formula, symmetry, system, method, result
AlAs4Ga2In, Pmm2, biaxially strained by +2.4% in the (100) plane, SevenNet-0 (machine-learned potential), average volume per atom 25.9 Å^3/atom
O6Sb2Sn, C2/c, -, PBEsol, theoretical band gap E_g 0.00 eV
Ga2SSe2, Cm, biaxially strained by -1.5% in the (100) plane, r²SCAN+D3(BJ), average volume per atom 21.7 Å^3/atom
SrZn2P2, P-3m1, at 3 GPa, PBEsol, conduction-band effective mass 0.32 m_e